{"formula": "γ-InSe", "sg": "R3m", "case": "Pt substituting for In (site 2 of 2), 1 in 14", "xc": "LDA+U", "remark": "doubtful: the moment doesn't fit the electron count, so bands are partly filled on this k-mesh", "net spin magnetic moment per cell [μB]": 0.752, "highest spin moment of any atom [μB]": 0.264}
{"formula": "FeNaO₆I(112̄0)", "sg": "P312, no. 149", "case": "5.0 Å film", "xc": "PET-OMat-S (machine-learned potential)", "surface energy σ [J m-2]": 0.73}